crystal & space group & system & functional & remark & surface energy γ [J/m²] \\
\hline
Cs2SrZn2S4 & C2/m & (010) surface, 6.1 Å film & r2SCAN+D3(BJ)-ATM & - & 0.66 \\
hexagonal Al3MnSc3Si2(10-10) slab & P-62m & 5.7 Å thick film & SevenNet-0 (machine-learned potential) & not the ground state & 1.46 \\